First-principles data

crystal, symmetry, functional, electron band mass [m0]
InSbF6, R-3, rSCAN, 0.82